First-principles data

Formula; Symmetry; Case; experimental value; Method; Result
LaPdO3; R-3c; -; -; DFT (r2SCAN); "ρ_calc 7.58 g cm⁻³; decomposition energy ΔEd (compound minus competing phases) 62 meV/atom; crystal binding energy relative to isolated atoms 5.44 eV per atom; density of states at the Fermi level 0.30 per eV per atom"
Ba3Lu4O9; R3; -; -; DFT (r2SCAN); "ρ_calc 8.07 g cm⁻³; decomposition energy ΔEd (compound minus competing phases) -12 meV/atom; crystal binding energy relative to isolated atoms 6.55 eV per atom"
TiCa2NaO4; C2/c, no. 15; -; -; DFT (r2SCAN); "ρ_calc 3.63 g cm⁻³; decomposition energy ΔEd (compound minus competing phases) 59 meV/atom; crystal binding energy relative to isolated atoms 5.57 eV per atom"
C14 WBe2; P63/mmc; no spin; WBe2 (P63/mmc): density 10.744 g/cm³ (X-ray density); DFT (r2SCAN); "ρ_calc 10.75 g cm⁻³; crystal binding energy relative to isolated atoms 5.51 eV per atom; density of states at the Fermi level 0.309 per eV per atom"
lithium gallium diselenide; R32, no. 155; -; LiGaSe2 (Pna21): density 4.24 g/cm³ (single crystal, calculated from X-ray cell); DFT (PBE); "ρ_calc 3.23 g cm⁻³; decomposition energy ΔEd (compound minus competing phases) 102 meV/atom; crystal binding energy relative to isolated atoms 3.18 eV per atom"
Ca2Al2B4O11; P-1, no. 2; -; -; DFT (r2SCAN); "ρ_calc 2.53 g cm⁻³; decomposition energy ΔEd (compound minus competing phases) 83 meV/atom; crystal binding energy relative to isolated atoms 6.50 eV per atom"
HfRhSn; P-62c; -; -; DFT (r2SCAN); "ρ_calc 11.88 g cm⁻³; decomposition energy ΔEd (compound minus competing phases) -79 meV/atom; crystal binding energy relative to isolated atoms 5.79 eV per atom; density of states at the Fermi level 0.38 per eV per atom"
Al2Pd3La; P6/mmm, no. 191; -; -; DFT (r2SCAN); "ρ_calc 7.75 g cm⁻³; decomposition energy ΔEd (compound minus competing phases) 15 meV/atom; crystal binding energy relative to isolated atoms 4.80 eV per atom; density of states at the Fermi level 0.50 per eV per atom"